First-principles data

ZnO (P63mc), wurtzite structure, under a constant hydrostatic tension of 2 GPa, in tension along [0001], other stresses relaxed, stress and strain counted from the hydrostatic state | r²SCAN | d_min(Zn–O) at peak stress (neighbor pairs of the unstrained lattice) 2 Å | maximum Zn–O bond length at peak stress (bonds as defined in the unstrained crystal) 2.18 Å